In₂O₃ in the amorphous phase, O atom (bonded to 4 In; 3.85 Å from the defect) at interstitial H (charge +1; as a hydroxyl; nearest metals In at 2.5 Å, In at 2.6 Å, In at 2.7 Å, In at 2.8 Å and In at 3.0 Å) by r²SCAN (remark: such values missed their lab check; a learned potential made the glass; the sign means little, as η is near 1) => ¹⁷O quadrupole coupling C_Q (eQV_zz/h) -1.58 MHz, ηQ 0.98
Ga₂O₃ in the amorphous phase, O atom (bonded to 3 Ga at 1.87 to 1.90 Å), quenched sample no. 7, free of defects by r2SCAN with semicore states (remark: such values missed their lab check; a learned potential made the glass) => ¹⁷O quadrupole coupling C_Q (eQV_zz/h) 6.52 MHz